Simulation summary

ordered SrAgP0.5As0.5 in No. 187, at 1 GPa by PET-MAD-S 1.6+D3(BJ) (machine-learned potential) => lowest ω_opt(Γ) (< 0 if imaginary) 63.93 cm^-1
B2Nb4SnTe in No. 187 by DFT-HSE06 => lowest ω_opt(Γ) (< 0 if imaginary) 90.06 cm^-1
ordered Mg0.75Hg0.25Se in No. 166 by DFT-r2SCAN => E_f -1.1 eV atom⁻¹
AuC4N4Rb3 in No. 161, on the lattice of K3AuC4N4 by DFT-HSE06 => calculated minimum direct band gap 5.680 eV
CInTi2Y in No. 123 by DFT-PBEsol => E_f -0.5 eV atom⁻¹
SnSiP2 in I-42d by DFT-HSE06 (remark: without LO-TO splitting) => highest Γ-point phonon frequency 500 cm^-1
Cl3In2Na in No. 12 by DFT-PBEsol => average volume per atom 28 Å3/atom
CaZnSi2N4 in I-4 by DFT-r2SCAN => E_f -1.1 eV atom⁻¹